Computed values

r²SCAN+rVV10 gives NbAu (space group P4/mmm) a V/N of 17.2 Å³/atom.
HSE06 gives CsCrTe2 (space group R3m) a computed band gap of 1.02 eV.
rev-vdW-DF2 predicts that Sc4SSe3Te2 (space group R3m) has a hole effective mass (harmonic mean over directions) of 0.389 m0.
rVV10 predicts that CAl4Cl6O (space group R3m) (at 2 GPa) has a computed minimum direct band gap of 2.406 eV.
GGA-PBEsol predicts that Ti2PSb (space group P63/mmc) has a V/N of 17.5 Å³/atom.
OFR2 predicts that TiZrW2C4 (space group P2/m) has a density of states within about 0.2 eV of the Fermi energy of 0.300 states/eV per atom.
GGA-PBEsol gives Ba2LuGaAu2Te6 (space group C2/m) a formation energy per atom of -0.90 eV atom⁻¹.
GGA-PBEsol predicts that Ti5MoFe6 (space group Immm) (+3.6% uniaxial strain along [100]) has a computed band gap of 0.00 eV.
r²SCAN+D3(BJ) gives AuNbS3 (space group P21/m) a V/N of 21.1 Å³/atom.
TM predicts that Hf2NbSe3Te3 (space group P3m1) (remark: doubtful: it includes the strain energy of another functional's geometry) has a formation energy per atom of -0.95 eV atom⁻¹.
rVV10 gives Zr2Sn2S7Se (space group P3m1) a hole effective mass (harmonic mean over directions) of 0.549 m0, a modulus of rigidity (Hill average) of 21.89 GPa, an isotropic Young's modulus in the Voigt–Reuss–Hill (VRH) scheme of 54.91 GPa, a C11 of 120.8 GPa and a C12 of 29.81 GPa.
GW (G₀W₀@HSE06) predicts that Li2HfF6 (space group P-31m) (at 6 GPa) has a computed minimum direct band gap of 12.89 eV.
GGA-PBEsol gives Dy2CuGa (space group P4/mmm) (-0.75% uniaxial strain along [001]) (remark: not the ground state) a V/N of 21.0 Å³/atom.
HSE06 gives Sr2TiRuO6 (space group P4/mmm) (P4/mmm order with 33% unlike pairs) (remark: doubtful: it includes the strain energy of another functional's geometry) an energy relative to the ordered Fm-3m structure of 64.27 meV atom⁻¹.
HSE12 gives AgCNSe (space group Pnnm) (+1.2% biaxial strain in the (010) plane) a computed minimum direct band gap of 3.454 eV.
HSE06 gives CaNiF6 (space group R-3) (+1.2% biaxial strain in the (11-20) plane) a computed minimum direct band gap of 4.381 eV, a median of the energy distribution of optical transitions of 6.971 eV, a strain energy of 0.144 meV atom⁻¹ and an average in-plane normal stress (+ tensile, − compressive) of 0.697 GPa.